HSE06 with spin–orbit coupling run on Mg4ZnSe5 in #160, n-type carriers finished: Seebeck coefficient (1e+18 cm⁻³ doping, 900 K) = -432 μV K⁻¹, Seebeck coefficient (1e+19 cm⁻³ doping, 900 K) = -240 μV K⁻¹, Seebeck coefficient (1e+20 cm⁻³ doping, 900 K) = -80 μV K⁻¹
r2SCAN with spin–orbit coupling run on Ba2ZnBiSb in #36, n-type carriers (remark: The undoped crystal's own electrons and holes change the coefficient by 10 μV/K or more up to 10¹⁹ per cm³ at 600 K and up to 10¹⁹ at 900 K, and the second set's often at heavier doping and lower temperature too. Those values hang on the gap, and on giving electrons and holes the same relaxation time. r2SCAN usually makes a gap too narrow. HSE06 gives these bands a gap of 0.25 eV) finished: Seebeck coefficient (1e+18 cm⁻³ doping, 900 K) = -36 μV K⁻¹, Seebeck coefficient (1e+19 cm⁻³ doping, 900 K) = -126 μV K⁻¹, Seebeck coefficient (1e+20 cm⁻³ doping, 900 K) = -167 μV K⁻¹
r2SCAN with spin–orbit coupling run on delafossite copper scandium oxide in #166, n-type carriers finished: Seebeck coefficient (1e+18 cm⁻³ doping, 900 K) = -748 μV K⁻¹, Seebeck coefficient (1e+19 cm⁻³ doping, 900 K) = -550 μV K⁻¹, Seebeck coefficient (1e+20 cm⁻³ doping, 900 K) = -354 μV K⁻¹, Seebeck coefficient (1e+21 cm⁻³ doping, 900 K) = -175 μV K⁻¹
r2SCAN with spin–orbit coupling run on CaMgS2 in #166, n-type carriers finished: Seebeck coefficient (1e+18 cm⁻³ doping, 900 K) = -653 μV K⁻¹, Seebeck coefficient (1e+19 cm⁻³ doping, 900 K) = -455 μV K⁻¹, Seebeck coefficient (1e+20 cm⁻³ doping, 900 K) = -261 μV K⁻¹, Seebeck coefficient (1e+21 cm⁻³ doping, 900 K) = -99 μV K⁻¹
HSE06 with spin–orbit coupling run on MgAs2O6 in P-31m, holes finished: Seebeck coefficient (1e+18 cm⁻³ doping, 900 K) = 897 μV K⁻¹, Seebeck coefficient (1e+19 cm⁻³ doping, 900 K) = 699 μV K⁻¹, Seebeck coefficient (1e+20 cm⁻³ doping, 900 K) = 500 μV K⁻¹, Seebeck coefficient (1e+21 cm⁻³ doping, 900 K) = 304 μV K⁻¹
r2SCAN with spin–orbit coupling run on Ba3Sc2O5Se in P4/mmm, holes finished: Seebeck coefficient (1e+18 cm⁻³ doping, 900 K) = 696 μV K⁻¹, Seebeck coefficient (1e+19 cm⁻³ doping, 900 K) = 498 μV K⁻¹, Seebeck coefficient (1e+20 cm⁻³ doping, 900 K) = 305 μV K⁻¹, Seebeck coefficient (1e+21 cm⁻³ doping, 900 K) = 145 μV K⁻¹
HSE06 with spin–orbit coupling run on zinc-blende GaN in F-43m, electrons finished: Seebeck coefficient (1e+18 cm⁻³ doping, 900 K) = -430 μV K⁻¹, Seebeck coefficient (1e+19 cm⁻³ doping, 900 K) = -238 μV K⁻¹, Seebeck coefficient (1e+20 cm⁻³ doping, 900 K) = -86 μV K⁻¹
r2SCAN with spin–orbit coupling run on LaAlH6 in #166, n-type carriers finished: Seebeck coefficient (1e+18 cm⁻³ doping, 900 K) = -728 μV K⁻¹, Seebeck coefficient (1e+19 cm⁻³ doping, 900 K) = -530 μV K⁻¹, Seebeck coefficient (1e+20 cm⁻³ doping, 900 K) = -337 μV K⁻¹, Seebeck coefficient (1e+21 cm⁻³ doping, 900 K) = -168 μV K⁻¹
HSE06 with spin–orbit coupling run on CdCON2H4Cl2 in #2, n-type carriers finished: Seebeck coefficient (1e+18 cm⁻³ doping, 900 K) = -571 μV K⁻¹, Seebeck coefficient (1e+19 cm⁻³ doping, 900 K) = -374 μV K⁻¹, Seebeck coefficient (1e+20 cm⁻³ doping, 900 K) = -186 μV K⁻¹, Seebeck coefficient (1e+21 cm⁻³ doping, 900 K) = -43 μV K⁻¹
HSE06 with spin–orbit coupling run on silver aluminium selenide in #115, free holes finished: Seebeck coefficient (1e+18 cm⁻³ doping, 900 K) = 776 μV K⁻¹, Seebeck coefficient (1e+19 cm⁻³ doping, 900 K) = 577 μV K⁻¹, Seebeck coefficient (1e+20 cm⁻³ doping, 900 K) = 382 μV K⁻¹, Seebeck coefficient (1e+21 cm⁻³ doping, 900 K) = 196 μV K⁻¹
r2SCAN with spin–orbit coupling run on LiTi2(PO4)3 in R-3c, electrons (remark: The electrons are so heavy that they may hop rather than move in bands, which the calculation assumes) finished: Seebeck coefficient (1e+18 cm⁻³ doping, 900 K) = -862 μV K⁻¹, Seebeck coefficient (1e+19 cm⁻³ doping, 900 K) = -664 μV K⁻¹, Seebeck coefficient (1e+20 cm⁻³ doping, 900 K) = -466 μV K⁻¹, Seebeck coefficient (1e+21 cm⁻³ doping, 900 K) = -269 μV K⁻¹
r2SCAN with spin–orbit coupling run on SrZrGeO5 in C2/c, holes finished: Seebeck coefficient (1e+18 cm⁻³ doping, 900 K) = 771 μV K⁻¹, Seebeck coefficient (1e+19 cm⁻³ doping, 900 K) = 572 μV K⁻¹, Seebeck coefficient (1e+20 cm⁻³ doping, 900 K) = 374 μV K⁻¹, Seebeck coefficient (1e+21 cm⁻³ doping, 900 K) = 174 μV K⁻¹
r2SCAN with spin–orbit coupling run on AgGa(SO4)2 in #12, free holes (remark: The holes are so heavy that they may hop rather than move in bands, which the calculation assumes) finished: Seebeck coefficient (1e+18 cm⁻³ doping, 900 K) = 828 μV K⁻¹, Seebeck coefficient (1e+19 cm⁻³ doping, 900 K) = 630 μV K⁻¹, Seebeck coefficient (1e+20 cm⁻³ doping, 900 K) = 431 μV K⁻¹, Seebeck coefficient (1e+21 cm⁻³ doping, 900 K) = 230 μV K⁻¹
HSE06 with spin–orbit coupling run on zinc selenate in #63, free holes finished: Seebeck coefficient (1e+18 cm⁻³ doping, 900 K) = 789 μV K⁻¹, Seebeck coefficient (1e+19 cm⁻³ doping, 900 K) = 590 μV K⁻¹, Seebeck coefficient (1e+20 cm⁻³ doping, 900 K) = 393 μV K⁻¹, Seebeck coefficient (1e+21 cm⁻³ doping, 900 K) = 206 μV K⁻¹
HSE06 with spin–orbit coupling run on Sr5Se4S in #139, n-type carriers finished: Seebeck coefficient (1e+18 cm⁻³ doping, 900 K) = -630 μV K⁻¹, Seebeck coefficient (1e+19 cm⁻³ doping, 900 K) = -432 μV K⁻¹, Seebeck coefficient (1e+20 cm⁻³ doping, 900 K) = -240 μV K⁻¹, Seebeck coefficient (1e+21 cm⁻³ doping, 900 K) = -82 μV K⁻¹
HSE06 with spin–orbit coupling run on C6H16O4SSn in #2, n-type carriers finished: Seebeck coefficient (1e+18 cm⁻³ doping, 900 K) = -615 μV K⁻¹, Seebeck coefficient (1e+19 cm⁻³ doping, 900 K) = -417 μV K⁻¹, Seebeck coefficient (1e+20 cm⁻³ doping, 900 K) = -224 μV K⁻¹, Seebeck coefficient (1e+21 cm⁻³ doping, 900 K) = -51 μV K⁻¹
r2SCAN with spin–orbit coupling run on SrSnF6 in #225, n-type carriers finished: Seebeck coefficient (1e+18 cm⁻³ doping, 900 K) = -595 μV K⁻¹, Seebeck coefficient (1e+19 cm⁻³ doping, 900 K) = -397 μV K⁻¹, Seebeck coefficient (1e+20 cm⁻³ doping, 900 K) = -208 μV K⁻¹, Seebeck coefficient (1e+21 cm⁻³ doping, 900 K) = -66 μV K⁻¹
HSE06 with spin–orbit coupling run on K2AgAs in #63, free holes finished: Seebeck coefficient (1e+18 cm⁻³ doping, 900 K) = 808 μV K⁻¹, Seebeck coefficient (1e+19 cm⁻³ doping, 900 K) = 610 μV K⁻¹, Seebeck coefficient (1e+20 cm⁻³ doping, 900 K) = 413 μV K⁻¹, Seebeck coefficient (1e+21 cm⁻³ doping, 900 K) = 221 μV K⁻¹
r2SCAN with spin–orbit coupling run on AgCuHgSnS4 in I-4, electrons (remark: The undoped crystal's own electrons and holes change the coefficient by 10 μV/K or more up to 10¹⁸ per cm³ at 300 K, up to 10¹⁹ at 600 K and up to 10¹⁹ at 900 K, and the second set's often at heavier doping and lower temperature too. Those values hang on the gap, and on giving electrons and holes the same relaxation time. r2SCAN usually makes a gap too narrow. HSE06 gives these bands a gap of 0.72 eV) finished: Seebeck coefficient (1e+18 cm⁻³ doping, 900 K) = -56 μV K⁻¹, Seebeck coefficient (1e+19 cm⁻³ doping, 900 K) = -74 μV K⁻¹, Seebeck coefficient (1e+20 cm⁻³ doping, 900 K) = -84 μV K⁻¹
HSE06 with spin–orbit coupling run on Sr2Sc2O5 in C2/m, electrons finished: Seebeck coefficient (1e+18 cm⁻³ doping, 900 K) = -701 μV K⁻¹, Seebeck coefficient (1e+19 cm⁻³ doping, 900 K) = -503 μV K⁻¹, Seebeck coefficient (1e+20 cm⁻³ doping, 900 K) = -307 μV K⁻¹, Seebeck coefficient (1e+21 cm⁻³ doping, 900 K) = -130 μV K⁻¹
HSE06 with spin–orbit coupling run on thorium oxysulfide in #129, free holes finished: Seebeck coefficient (1e+18 cm⁻³ doping, 900 K) = 646 μV K⁻¹, Seebeck coefficient (1e+19 cm⁻³ doping, 900 K) = 448 μV K⁻¹, Seebeck coefficient (1e+20 cm⁻³ doping, 900 K) = 255 μV K⁻¹, Seebeck coefficient (1e+21 cm⁻³ doping, 900 K) = 101 μV K⁻¹
r2SCAN with spin–orbit coupling run on YBiO3 in #161, n-type carriers finished: Seebeck coefficient (1e+18 cm⁻³ doping, 900 K) = -718 μV K⁻¹, Seebeck coefficient (1e+19 cm⁻³ doping, 900 K) = -520 μV K⁻¹, Seebeck coefficient (1e+20 cm⁻³ doping, 900 K) = -324 μV K⁻¹, Seebeck coefficient (1e+21 cm⁻³ doping, 900 K) = -140 μV K⁻¹
HSE06 with spin–orbit coupling run on beta-silver gallium oxide, n-type carriers finished: Seebeck coefficient (1e+18 cm⁻³ doping, 900 K) = -476 μV K⁻¹, Seebeck coefficient (1e+19 cm⁻³ doping, 900 K) = -282 μV K⁻¹, Seebeck coefficient (1e+20 cm⁻³ doping, 900 K) = -114 μV K⁻¹
r2SCAN with spin–orbit coupling run on Ba2SrWO6 in C2/m, electrons finished: Seebeck coefficient (1e+18 cm⁻³ doping, 900 K) = -725 μV K⁻¹, Seebeck coefficient (1e+19 cm⁻³ doping, 900 K) = -527 μV K⁻¹, Seebeck coefficient (1e+20 cm⁻³ doping, 900 K) = -331 μV K⁻¹, Seebeck coefficient (1e+21 cm⁻³ doping, 900 K) = -150 μV K⁻¹